{"compound": "monoclinic HfO2", "space_group": "P21/c", "system": "Rh on Hf's site, charge 0, spin 1/2, about C1 symmetry, nucleus: Rh with 6 O at 1.91 to 2.17 Å, part of the defect and with the most spin", "method": "PBEsol on HSE06 geometries", "N↑ − N↓ in the atom's Voronoi cell [electrons]": 0.630}